Compound	Symmetry	System	Functional	Remark	Result
TiTa2VSi8	C2	neutral silicon vacancy (Vac_Si) (next to 4 Si, 2 Ta and 2 V), 36-atom simulation cell, with respect to the elemental phases	r2SCAN	-	E_f -0.15 eV
V5Cr4Zn	P4/mmm	(110) surface plane, thickness t = 8.2 Å	r2SCAN	-	computed band-gap energy 0.00 eV
Ir3RuO8	R-3	-	PBEsol	-	energy of mixing ΔE_mix (reference states: RuO2 and IrO2, both in space group Pa-3) -5.690 meV/atom
Rb2CaZnF6	Fm-3m	S substituting for F, 1 in 24	r2SCAN	-	energy of substitution 6.24 eV
SrRu2Ge2	Fddd	(001) surface plane, thickness t = 9.7 Å	LDA	-	electron work function 3.25 eV
HfRuGa5	P4/mmm	Ti substituting for Hf, 1 in 4	r2SCAN	-	energy of substitution 0.32 eV
Ti4CSb2P	P-3m1	neutral oxygen interstitial defect (O_i), 32-atom simulation cell, with respect to the elemental phases	LDA	doubtful: it includes the strain energy of another functional's geometry	E_f -2.26 eV
cubic Yb4As3	-	lutetium-for-ytterbium substitution (Lu_Yb), 1 of 16 replaced	HSE06	-	DOS near EF (about ±0.4 eV) 0.447 states/eV per atom
IrCo6Ni	P-6m2	neutral cobalt vacancy (V_Co) (site 1 of 2), 24-atom simulation cell, with respect to the elemental phases	PBEsol	-	E_f 2.13 eV
TiV2Mo	F-43m	(110) surface plane, thickness t = 4.3 Å	HSEsol+SOC	-	DOS near EF (about ±0.2 eV) 1.096 states/eV per atom
TiWCu	-	(100) film, thickness ≈ 8 Å, indices referred to the ordered cell	PBEsol	-	lattice parameter a 3.130 Å; b lattice parameter 8.767 Å; mean NN distance 2.567 Å; out-of-plane distance between the outermost atoms 6.140 Å
Cr4GeSe8	R-3m	manganese-for-chromium substitution (Mn_Cr) (site 2 of 2), 1 of 8 replaced	PBEsol	-	DOS near EF (about ±0.4 eV) 0.464 states/eV per atom; spin polarization P close to the Fermi level 73.33 %; total spin moment per cell 21.2 μ_B; maximum spin magnetic moment on a single atom 3.015 μ_B
Ni3Fe	P4/nmm	(100) surface, 6.1 Å film	HSE06	doubtful: it includes the strain energy of another functional's geometry	surface energy 1.70 J/m^2
NbSnPb	Cc	-	r2SCAN	-	computed band-gap energy 0.00 eV
YZr11	P6/mmm	dysprosium-for-yttrium substitution (Dy_Y), 1 of 4 replaced	PBEsol	-	lattice parameter a 10.07 Å; c 3.130 Å; ⟨dNN⟩ (dopant site, 14-fold coordination) 3.382 Å; ΔV_atom/V_atom -0.119 %
NbCo2	P6_3/mmc	(10-10) surface plane, thickness t = 4.1 Å	PBEsol	-	magnetization M 0.32 μB/atom
rhombohedral barium bismuth oxide	R-3	silver-for-bismuth substitution (Ag_Bi) (site 1 of 2), with 25% silver	r²SCAN+rVV10	-	computed largest energy gap near the Fermi level 0.946 eV; computed energy gap between occupied and unoccupied states 0.000 eV
CdHg3S2Se2	Amm2	-	r²SCAN+D3(BJ)	doubtful: it includes the strain energy of another functional's geometry	E_f -0.36 eV per atom
Hf2SnS2Se4	P3m1	As substituting for Se (site 2 of 4), 1 in 16	HSE06+D3(BJ)	doubtful	total spin moment per cell 0.000 μ_B; maximum spin magnetic moment on a single atom 0.000 μ_B
TaSn	P2_13	-	rMS-RPBEl	doubtful: it includes the strain energy of another functional's geometry	E_f 0.01 eV per atom
BaSrAg2Sb2Se6	Pm	-	PBEsol	-	mean Ba–neighbor distance (10 nearest neighbors) 3.394 Å; mean Sr–neighbor distance (10 nearest neighbors) 3.323 Å
CoSeBr	C2/m	sheet, 2-layer slab	HSE06	-	electron affinity (EA) 4.33 eV
MgCdZn2Se4	Cm	(010) surface plane, thickness t = 4.1 Å	r²SCAN+D3(BJ)-ATM	-	computed smallest valence-to-conduction band gap at the same k-point 2.875 eV
HfTeSe4	P2/m	sheet, 2 layers	vdW-DF2	-	electron affinity (EA) 4.93 eV
CaAuAl	P-62m	(10-10) surface plane, thickness t = 6.2 Å	SOGGA	-	surface energy 1.04 J/m^2
V16ON	Cmmm	-	HSE06	-	bulk elastic modulus 229 GPa
Pb2SnSSe2	P-3m1	(11-20) surface plane, thickness t = 8.5 Å	HSE06	-	computed band-gap energy 1.39 eV
Ni2Fe2CoPd2	Pm	-	SevenNet-l3i5 (machine-learned potential)	-	shear sound speed (polycrystalline) 2.433 km/s; Debye characteristic temperature from elastic data 352.6 K
W2MoVSe8	Pmm2	-	rVV10	-	DOS near EF (about ±0.4 eV) 0.383 states/eV per atom
YSc4N5	I4/m	(100) surface, 7.2 Å film	LDA	doubtful: it includes the strain energy of another functional's geometry	surface energy 1.86 J/m^2
Y3Ru2Al9	Immm	neutral Al vacancy (8-fold site), 28-atom cell, from the pure elements	BLYP	doubtful: it includes the strain energy of another functional's geometry	E_f 1.49 eV
Sc2AlSi2	P4/mbm	-	AM05	doubtful: it includes the strain energy of another functional's geometry	E_f -0.77 eV per atom